Task: estimate the HSE06 on r²SCAN geometries result for the 102 O atoms in non-crystalline In–Ga–Zn oxide with [In]:[Ga]:[Zn] = 4:1:1 (defect-free, melt-quenched sample 1) (remark: such values missed their lab check; a learned potential made the glass).
Answer: average absolute nuclear quadrupole coupling constant C_Q of ¹⁷O across all sites 3.44 MHz, mean abs(C_Q) of ¹⁷O (44 sites, O–metal CN = 3) 4.75 MHz and mean abs(C_Q) of ¹⁷O (58 sites, O–metal CN = 4) 2.45 MHz

Q: What does HSE06 on r²SCAN geometries give for a-InGaZnO₄ (defects: none) (remark: such values missed their lab check; a learned potential made the glass)?
A: The ¹⁷O NMR quadrupolar coupling C_Q (mean absolute value, averaged over 8 melt-quench models) is 3.77 MHz, the smallest site-averaged ¹⁷O C_Q magnitude among 8 quenched models is 3.41 MHz, the ¹⁷O ⟨abs(C_Q)⟩ (max over 8 quenched cells) is 4.02 MHz, the scatter (1σ) of the mean size of the quadrupole coupling C_Q of ¹⁷O (over 8 quenched samples) is 0.19 MHz, the mean size of the quadrupole coupling C_Q of ⁶⁷Zn (mean over 8 quenched samples) is 22.7 MHz and the mean size of the quadrupole coupling C_Q of ⁶⁷Zn (lowest of 8 quenched samples) is 19.9 MHz.

Task: estimate the HSE06 on r²SCAN geometries result for the 96 O atoms in non-crystalline In–Ga–Zn oxide with [In]:[Ga]:[Zn] = 3:1:2 (defect-free, melt-quenched sample 3) (remark: such values missed their lab check; a learned potential made the glass).
Answer: average absolute nuclear quadrupole coupling constant C_Q of ¹⁷O across all sites 3.36 MHz, mean abs(C_Q) of ¹⁷O (36 sites, O–metal CN = 3) 4.76 MHz and mean abs(C_Q) of ¹⁷O (60 sites, O–metal CN = 4) 2.52 MHz

Q: What does HSE06 on r²SCAN geometries give for the 90 O atoms in amorphous Ga-Zn oxide (Ga:Zn = 1:1) (defect-free, quenched sample 2) (remark: such values missed their lab check; a learned potential made the glass)?
A: The average absolute nuclear quadrupole coupling constant C_Q of ¹⁷O across all sites is 4.37 MHz, the mean abs(C_Q) of ¹⁷O (59 sites, O–metal CN = 3) is 5.10 MHz and the mean abs(C_Q) of ¹⁷O (31 sites, O–metal CN = 4) is 3.00 MHz.

Q: What does r2SCAN give for the 108 O atoms in a-Ga₂O₃ (defect-free, melt-quenched sample 4) (remark: such values missed their lab check; a learned potential made the glass)?
A: The average absolute nuclear quadrupole coupling constant C_Q of ¹⁷O across all sites is 5.18 MHz, the mean abs(C_Q) of ¹⁷O (97 sites, O–metal CN = 3) is 5.42 MHz and the mean abs(C_Q) of ¹⁷O (9 sites, O–metal CN = 4) is 2.57 MHz.

Q: What does HSE06 on r²SCAN geometries give for the 99 O atoms in non-crystalline In–Ga–Zn oxide with [In]:[Ga]:[Zn] = 2:1:1 (defect-free, melt-quenched sample 2) (remark: such values missed their lab check; a learned potential made the glass)?
A: The average absolute nuclear quadrupole coupling constant C_Q of ¹⁷O across all sites is 3.48 MHz, the mean abs(C_Q) of ¹⁷O (42 sites, O–metal CN = 3) is 4.74 MHz and the mean abs(C_Q) of ¹⁷O (57 sites, O–metal CN = 4) is 2.54 MHz.

Q: What does HSE06 on r²SCAN geometries give for the 105 O atoms in non-crystalline In–Ga–Zn oxide with [In]:[Ga]:[Zn] = 10:1:1 (defect-free, melt-quenched sample 4) (remark: such values missed their lab check; a learned potential made the glass)?
A: The average absolute nuclear quadrupole coupling constant C_Q of ¹⁷O across all sites is 3.32 MHz, the mean abs(C_Q) of ¹⁷O (40 sites, O–metal CN = 3) is 4.96 MHz and the mean abs(C_Q) of ¹⁷O (65 sites, O–metal CN = 4) is 2.32 MHz.

Q: What does r2SCAN give for the 108 O atoms in amorphous In-Ga mixed oxide with a molar In-to-Ga ratio of 2:1 (defect-free, melt-quenched sample 1) (remark: such values missed their lab check; a learned potential made the glass)?
A: The average absolute nuclear quadrupole coupling constant C_Q of ¹⁷O across all sites is 3.90 MHz, the mean abs(C_Q) of ¹⁷O (60 sites, O–metal CN = 3) is 4.90 MHz and the mean abs(C_Q) of ¹⁷O (48 sites, O–metal CN = 4) is 2.65 MHz.

Q: What does r²SCAN with semicore states give for non-crystalline In–Ga–Zn oxide with [In]:[Ga]:[Zn] = 3:1:1 (defects: none) (remark: such values missed their lab check; a learned potential made the glass)?
A: The ¹⁷O NMR quadrupolar coupling C_Q (mean absolute value, averaged over 4 melt-quench models) is 3.27 MHz, the smallest site-averaged ¹⁷O C_Q magnitude among 4 quenched models is 3.06 MHz, the ¹⁷O ⟨abs(C_Q)⟩ (max over 4 quenched cells) is 3.48 MHz, the scatter (1σ) of the mean size of the quadrupole coupling C_Q of ¹⁷O (over 4 quenched samples) is 0.18 MHz, the mean size of the quadrupole coupling C_Q of ⁶⁷Zn (mean over 4 quenched samples) is 22.5 MHz and the mean size of the quadrupole coupling C_Q of ⁶⁷Zn (lowest of 4 quenched samples) is 19.9 MHz.

Task: estimate the r²SCAN with semicore states result for the 81 O atoms in amorphous In-Zn mixed oxide with a molar In-to-Zn ratio of 1:3 (defect-free, melt-quenched sample 2) (remark: such values missed their lab check; a learned potential made the glass).
Answer: average absolute nuclear quadrupole coupling constant C_Q of ¹⁷O across all sites 2.32 MHz, mean abs(C_Q) of ¹⁷O (5 sites, O–metal CN = 3) 4.07 MHz, mean abs(C_Q) of ¹⁷O (67 sites, O–metal CN = 4) 2.22 MHz and mean abs(C_Q) of ¹⁷O (9 sites, O–metal CN = 5) 2.12 MHz

Q: What does r²SCAN with semicore states give for the 102 O atoms in non-crystalline In–Ga–Zn oxide with [In]:[Ga]:[Zn] = 1:4:1 (defect-free, melt-quenched sample 2) (remark: such values missed their lab check; a learned potential made the glass)?
A: The average absolute nuclear quadrupole coupling constant C_Q of ¹⁷O across all sites is 4.47 MHz, the mean abs(C_Q) of ¹⁷O (74 sites, O–metal CN = 3) is 5.02 MHz and the mean abs(C_Q) of ¹⁷O (27 sites, O–metal CN = 4) is 2.95 MHz.

Task: estimate the HSE06 on r²SCAN geometries result for the 96 O atoms in amorphous Ga-Zn oxide (Ga:Zn = 2:1) (defect-free, quenched sample 1) (remark: such values missed their lab check; a learned potential made the glass).
Answer: average absolute nuclear quadrupole coupling constant C_Q of ¹⁷O across all sites 4.92 MHz, mean abs(C_Q) of ¹⁷O (78 sites, O–metal CN = 3) 5.30 MHz and mean abs(C_Q) of ¹⁷O (17 sites, O–metal CN = 4) 3.14 MHz

Q: What does r2SCAN give for the 98 O atoms in non-crystalline In–Ga–Zn oxide with [In]:[Ga]:[Zn] = 2:2:1 (defect-free, melt-quenched sample 2) (remark: such values missed their lab check; a learned potential made the glass)?
A: The average absolute nuclear quadrupole coupling constant C_Q of ¹⁷O across all sites is 4.05 MHz, the mean abs(C_Q) of ¹⁷O (65 sites, O–metal CN = 3) is 4.86 MHz and the mean abs(C_Q) of ¹⁷O (31 sites, O–metal CN = 4) is 2.50 MHz.

Task: estimate the HSE06 on r²SCAN geometries result for amorphous In-Ga mixed oxide with a molar In-to-Ga ratio of 3:1 (defects: none) (remark: such values missed their lab check; a learned potential made the glass).
Answer: ¹⁷O NMR quadrupolar coupling C_Q (mean absolute value, averaged over 4 melt-quench models) 3.73 MHz, smallest site-averaged ¹⁷O C_Q magnitude among 4 quenched models 3.56 MHz, ¹⁷O ⟨abs(C_Q)⟩ (max over 4 quenched cells) 3.85 MHz, scatter (1σ) of the mean size of the quadrupole coupling C_Q of ¹⁷O (over 4 quenched samples) 0.13 MHz, mean size of the quadrupole coupling C_Q of ⁷¹Ga (mean over 4 quenched samples) 16.9 MHz and mean size of the quadrupole coupling C_Q of ⁷¹Ga (lowest of 4 quenched samples) 15.8 MHz

Q: What does r2SCAN give for the 96 O atoms in non-crystalline In–Ga–Zn oxide with [In]:[Ga]:[Zn] = 5:1:3 (defect-free, melt-quenched sample 3) (remark: such values missed their lab check; a learned potential made the glass)?
A: The average absolute nuclear quadrupole coupling constant C_Q of ¹⁷O across all sites is 2.91 MHz, the mean abs(C_Q) of ¹⁷O (31 sites, O–metal CN = 3) is 4.29 MHz and the mean abs(C_Q) of ¹⁷O (65 sites, O–metal CN = 4) is 2.26 MHz.

Q: What does r²SCAN with semicore states give for the 102 O atoms in amorphous In-Zn mixed oxide with a molar In-to-Zn ratio of 5:1 (defect-free, melt-quenched sample 2) (remark: such values missed their lab check; a learned potential made the glass)?
A: The average absolute nuclear quadrupole coupling constant C_Q of ¹⁷O across all sites is 2.98 MHz, the mean abs(C_Q) of ¹⁷O (30 sites, O–metal CN = 3) is 4.47 MHz and the mean abs(C_Q) of ¹⁷O (71 sites, O–metal CN = 4) is 2.39 MHz.

Task: estimate the HSE06 on r²SCAN geometries result for non-crystalline In–Ga–Zn oxide with [In]:[Ga]:[Zn] = 1:1:2 (defects: none) (remark: such values missed their lab check; a learned potential made the glass).
Answer: ¹⁷O NMR quadrupolar coupling C_Q (mean absolute value, averaged over 6 melt-quench models) 3.66 MHz, smallest site-averaged ¹⁷O C_Q magnitude among 6 quenched models 3.43 MHz, ¹⁷O ⟨abs(C_Q)⟩ (max over 6 quenched cells) 3.82 MHz, scatter (1σ) of the mean size of the quadrupole coupling C_Q of ¹⁷O (over 6 quenched samples) 0.13 MHz, mean size of the quadrupole coupling C_Q of ⁶⁷Zn (mean over 6 quenched samples) 22.7 MHz and mean size of the quadrupole coupling C_Q of ⁶⁷Zn (lowest of 6 quenched samples) 20.7 MHz

Task: estimate the HSE06 on r²SCAN geometries result for the 84 O atoms in amorphous In-Ga-Zn oxide (In:Ga:Zn = 1:3:6) (defect-free, quenched sample 2) (remark: such values missed their lab check; a learned potential made the glass).
Answer: average absolute nuclear quadrupole coupling constant C_Q of ¹⁷O across all sites 3.38 MHz, mean abs(C_Q) of ¹⁷O (31 sites, O–metal CN = 3) 4.72 MHz and mean abs(C_Q) of ¹⁷O (52 sites, O–metal CN = 4) 2.59 MHz

Task: estimate the r2SCAN result for the 96 O atoms in amorphous In-Ga-Zn oxide (In:Ga:Zn = 1:3:2) (defect-free, quenched sample 5) (remark: such values missed their lab check; a learned potential made the glass).
Answer: average absolute nuclear quadrupole coupling constant C_Q of ¹⁷O across all sites 4.15 MHz, mean abs(C_Q) of ¹⁷O (65 sites, O–metal CN = 3) 4.92 MHz and mean abs(C_Q) of ¹⁷O (30 sites, O–metal CN = 4) 2.45 MHz

Q: What does HSE06 on r²SCAN geometries give for the 90 O atoms in non-crystalline In–Ga–Zn oxide with [In]:[Ga]:[Zn] = 5:1:6 (defect-free, melt-quenched sample 2) (remark: such values missed their lab check; a learned potential made the glass)?
A: The average absolute nuclear quadrupole coupling constant C_Q of ¹⁷O across all sites is 2.79 MHz, the mean abs(C_Q) of ¹⁷O (21 sites, O–metal CN = 3) is 3.92 MHz and the mean abs(C_Q) of ¹⁷O (69 sites, O–metal CN = 4) is 2.45 MHz.

Q: What does LAK on r²SCAN geometries give for non-crystalline In–Ga–Zn oxide with [In]:[Ga]:[Zn] = 2:1:2 (defects: none) (remark: such values missed their lab check; a learned potential made the glass)?
A: The ¹⁷O NMR quadrupolar coupling C_Q (mean absolute value, averaged over 4 melt-quench models) is 2.97 MHz, the smallest site-averaged ¹⁷O C_Q magnitude among 4 quenched models is 2.86 MHz, the ¹⁷O ⟨abs(C_Q)⟩ (max over 4 quenched cells) is 3.16 MHz, the scatter (1σ) of the mean size of the quadrupole coupling C_Q of ¹⁷O (over 4 quenched samples) is 0.13 MHz, the mean size of the quadrupole coupling C_Q of ⁶⁷Zn (mean over 4 quenched samples) is 21.9 MHz and the mean size of the quadrupole coupling C_Q of ⁶⁷Zn (lowest of 4 quenched samples) is 19.8 MHz.

Q: What does r²SCAN with semicore states give for the 99 O atoms in non-crystalline In–Ga–Zn oxide with [In]:[Ga]:[Zn] = 1:2:1 (defect-free, melt-quenched sample 4) (remark: such values missed their lab check; a learned potential made the glass)?
A: The average absolute nuclear quadrupole coupling constant C_Q of ¹⁷O across all sites is 4.35 MHz, the mean abs(C_Q) of ¹⁷O (65 sites, O–metal CN = 3) is 5.19 MHz and the mean abs(C_Q) of ¹⁷O (33 sites, O–metal CN = 4) is 2.64 MHz.

Task: estimate the HSE06 on r²SCAN geometries result for the 102 O atoms in amorphous Ga-Zn mixed oxide with a molar Ga-to-Zn ratio of 5:1 (defect-free, melt-quenched sample 1) (remark: such values missed their lab check; a learned potential made the glass).
Answer: average absolute nuclear quadrupole coupling constant C_Q of ¹⁷O across all sites 4.95 MHz, mean abs(C_Q) of ¹⁷O (80 sites, O–metal CN = 3) 5.51 MHz and mean abs(C_Q) of ¹⁷O (20 sites, O–metal CN = 4) 2.69 MHz

Q: What does r²SCAN with semicore states give for the 108 O atoms in amorphous In-Ga mixed oxide with a molar In-to-Ga ratio of 1:5 (defect-free, melt-quenched sample 2) (remark: such values missed their lab check; a learned potential made the glass)?
A: The average absolute nuclear quadrupole coupling constant C_Q of ¹⁷O across all sites is 4.84 MHz, the mean abs(C_Q) of ¹⁷O (91 sites, O–metal CN = 3) is 5.22 MHz and the mean abs(C_Q) of ¹⁷O (17 sites, O–metal CN = 4) is 2.81 MHz.